Simulation summary

## Sc4Mg (space group I4/m)
r2SCAN meta-GGA results
formation energy: 0.1 eV atom⁻¹